LaGe₂NbO₈ in I4̄, tetragonal by r²SCAN (remark: without LO-TO splitting) -> highest zone-center phonon 779 cm-1
Lu₂Mn₃NiSn₄ in C222, orthorhombic by MACE-MPA-0 (machine-learned potential) (remark: without LO-TO splitting) -> highest zone-center phonon 222 cm-1
Be₄CdTe₅ in I4̄m2, tetragonal, +1.6% uniaxial strain along [001] by PBEsol (remark: without LO-TO splitting) -> highest zone-center phonon 515 cm-1
TaGe₂ in P6₂22, hexagonal, at 5 GPa by HSE12s (remark: without LO-TO splitting) -> highest zone-center phonon 269 cm-1